First-principles data

* silicon vacancy near the interface of SiO2 with the (001) surface of relaxed Si0.5Ge0.5, distance into Si0.5Ge0.5 from interface 2: 3.3 Å, first coordination shell of 2 Ge and 2 Si: HISS (remark: one site in one model; a nearby site is lower; a lower state of another sort isn't counted; the same calculation in HSE06 missed its lab check) transition level above valence band of Si0.5Ge0.5 (-1/-2) 1.15 eV